DFT results

Task: estimate the CHGNet 0.3.0 (machine-learned potential) result for monoclinic In2Tl3Cl2Br3 (space group Cm).
Answer: mean atomic volume 36 A^3/atom